Computed values

1. SiMe3(NHSiMe3) adsorbed on bare Al(111), coverage 0.91 per nm², intact: r2SCAN+rVV10 (remark: some Bader basins are ill defined) net Bader charge on the adsorbate -0.09 e
2. MoF₆ adsorbed on Si-terminated Mo₃Si(110) precovered with 7.4 Cl per nm², 1.35 nm² surface supercell: rev-vdW-DF2 (remark: the layer rearranges into a higher form than its reference, and a lower one may exist) net Bader charge on the adsorbate -1.11 e, work function change on adsorption 0.39 eV, highest harmonic wavenumber of the adsorbate 690 cm-1
3. Hf(CpH)Cl adsorbed on Hf/N-terminated HfN(100): rev-vdW-DF2 net Bader charge on the adsorbate -0.45 e, work function change on adsorption (one adsorbate per 1.03 nm²) 0.79 eV, highest harmonic wavenumber of the adsorbate 3138 cm-1
4. OH on CH₂CHCH₂-precovered Rh(211) (2.8 CH₂CHCH₂/nm²), 1.07 nm² surface supercell: rev-vdW-DF2 net Bader charge on the adsorbate -0.47 e, work function change on adsorption 0.08 eV, highest harmonic wavenumber of the adsorbate 3576 cm-1
5. Ru(CH2CHCHCH2)(CO)3 adsorbed on Ru(0001) precovered with 10.1 O per nm², 1.59 nm² cell: rev-vdW-DF2 (remark: a ligand is bound by another atom than usual) net Bader charge on the adsorbate -0.10 e, work function change on adsorption -0.82 eV, highest harmonic wavenumber of the adsorbate 3128 cm-1
6. BH2 adsorbed on Ir(211) precovered with 1.6 hfac per nm², 1.82 nm² cell, hfac: hexafluoroacetylacetonate: rev-vdW-DF2 (remark: an adsorbed state may be short-lived) net Bader charge on the adsorbate 0.20 e, work function change on adsorption -0.04 eV, highest harmonic wavenumber of the adsorbate 1769 cm-1
7. Si₂H₆ adsorbate on the Si termination of NbSi₂(101̄2) with an existing CH₃ adlayer (7.8 CH₃ nm⁻²), 1.53 nm² surface supercell: rev-vdW-DF2 (remark: the surface itself rearranges; an adsorbed state may be short-lived; it may split as it lands; may include a further rebuilding of the surface) net Bader charge on the adsorbate 0.00 e, work function change on adsorption 0.10 eV, highest harmonic wavenumber of the adsorbate 2176 cm-1
8. CH₃CH₂O on PF₃-precovered Mo(110) (3.6 PF₃/nm²), 1.12 nm² surface supercell: rev-vdW-DF2 net Bader charge on the adsorbate -0.54 e, work function change on adsorption -0.27 eV, highest harmonic wavenumber of the adsorbate 3042 cm-1
9. CoCl₂ on Co/Si-terminated CoSi(100) with 13.7 preadsorbed Si atoms per nm², 1.17 nm² surface supercell: rev-vdW-DF2 (remark: it may split as it lands) net Bader charge on the adsorbate -1.54 e, work function change on adsorption 0.19 eV, highest harmonic wavenumber of the adsorbate 282 cm-1
10. RhF6 adsorbed on Si-terminated MnP-type RhSi(011) (axes b < a < c) precovered with 7.6 CH3 per nm², 1.58 nm² surface supercell: rev-vdW-DF2 (remark: the layer rearranges into a higher form than its reference, and a lower one may exist; the search may have missed a lower arrangement of the layer) net Bader charge on the adsorbate -2.33 e, work function change on adsorption 1.49 eV, highest harmonic wavenumber of the adsorbate 597 cm-1
11. Zr(NEtMe)4 adsorbed on hydroxylated bixbyite Y2O3(111), with 3.1 bridging OH per nm², 0.52 intact molecules per nm²: r2SCAN+rVV10 net Bader charge on the adsorbate -0.15 e, vacuum level shift on adsorption 0.22 eV
12. CO-adsorbed graphite(0001), 0.77 intact molecules per nm²: r2SCAN+rVV10 net Bader charge on the adsorbate -0.01 e, work function change on adsorption 0.02 eV
13. SiHI₂* on Si-terminated C54-TiSi₂(111) precovered by F* at 15.4 nm⁻², 1.36 nm² surface supercell: rev-vdW-DF2 (remark: the surface itself rearranges; the layer rearranges into a lower form than its reference; the layer has a lower arrangement that the search missed; may include a further rebuilding of the surface) net Bader charge on the adsorbate 0.14 e, work function change on adsorption -0.33 eV, highest harmonic wavenumber of the adsorbate 2170 cm-1
14. SiHI₂* on Si-terminated tetragonal WSi₂(112) with F* preadsorbed at 14.5 nm⁻², 1.24 nm² surface supercell: rev-vdW-DF2 (remark: the surface itself rearranges; the layer rearranges into a higher form than its reference, and a lower one may exist; the layer has a lower arrangement that the search missed; may include a further rebuilding of the surface) net Bader charge on the adsorbate 0.16 e, work function change on adsorption -0.47 eV, highest harmonic wavenumber of the adsorbate 2127 cm-1
15. CH₂CHCH adsorbate on delta-Ni₂Si(100) indexed with b < a < c, Ni termination, precovered with SiCl at 5.7 nm⁻², 1.05 nm² surface supercell: rev-vdW-DF2 (remark: the layer rearranges into a higher form than its reference, and a lower one may exist) net Bader charge on the adsorbate -0.85 e, work function change on adsorption -0.10 eV, highest harmonic wavenumber of the adsorbate 3040 cm-1
16. CH₃ on iodine-covered, Al-terminated θ-CuAl₂(001) (I coverage 6.8 nm⁻²), 1.46 nm² surface supercell: rev-vdW-DF2 (remark: the surface itself rearranges) net Bader charge on the adsorbate -0.69 e, work function change on adsorption -0.04 eV, highest harmonic wavenumber of the adsorbate 3070 cm-1
17. Al(iPr-amd)I adsorbed on Al-terminated Ni2Al3(10-11), iPr-amd: N,N'-diisopropylacetamidinate: rev-vdW-DF2 (remark: some starts fell apart, so it may be short-lived) net Bader charge on the adsorbate -1.92 e, work function change on adsorption (one adsorbate per 1.93 nm²) -0.06 eV, highest harmonic wavenumber of the adsorbate 3054 cm-1
18. SiMe3Cl adsorbed on α-quartz SiO2(0001) with 9.7 F per nm², 0.70 intact molecules per nm²: r2SCAN+rVV10 net Bader charge on the adsorbate 0.04 e, vacuum level shift on adsorption -0.34 eV
19. TaCl₅ on hydroxylated monoclinic HfO₂(001) with 7.6 bridging OH per nm², 0.95 intact molecules per nm²: r2SCAN+rVV10 net Bader charge on the adsorbate -0.23 e, vacuum level shift on adsorption 1.05 eV
20. acetic acid adsorbed on GaN(0001), with H on three in four of the top Ga atoms, 0.95 intact molecules per nm²: r2SCAN+rVV10 (remark: the slab has an unscreened polarization field; at best metastable, as a reacted form is lower in r2SCAN+rVV10) net Bader charge on the adsorbate 0.01 e, vacuum level shift on adsorption -1.05 eV
21. CHCHC on Ru/Si-terminated RuSi(110) (CsCl type) with 14.4 Si/nm² precoverage, 0.97 nm² surface supercell: rev-vdW-DF2 net Bader charge on the adsorbate -2.62 e, work function change on adsorption -0.19 eV, highest harmonic wavenumber of the adsorbate 2968 cm-1
22. SiHCl₂ on NiSi(111) (Ni/Si termination) precovered by 1,4-diisopropyl-1,4-diazabutadiene at 0.6 per nm², 1.54 nm² cell, iPr-dad: 1,4-diisopropyl-1,4-diazabutadiene: rev-vdW-DF2 net Bader charge on the adsorbate -0.33 e, work function change on adsorption 0.34 eV, highest harmonic wavenumber of the adsorbate 2138 cm-1
23. WCl₅ on the fully Si–Cl terminated Si(111) surface, 0.87 intact molecules per nm²: r2SCAN+rVV10 net Bader charge on the adsorbate 0.00 e, vacuum level shift on adsorption 0.12 eV, magnitude of the adsorbate's Hirshfeld spin moment 0.98 μB
24. AlCl adsorbate on the RhAl(110) slab with mixed Al–Rh termination and a pre-existing O adlayer of 8.9 atoms/nm², 1.01 nm² surface supercell: rev-vdW-DF2 (remark: the surface itself rearranges; the layer rearranges into a higher form than its reference, and a lower one may exist; may include a further rebuilding of the surface) net Bader charge on the adsorbate 1.69 e, work function change on adsorption 0.51 eV, highest harmonic wavenumber of the adsorbate 610 cm-1